Computed values

PET-OMat-S (machine-learned potential) run on zinc-blende Si0.5Ge0.5 finished: energy relative to the Pmma order = 6.577 meV/atom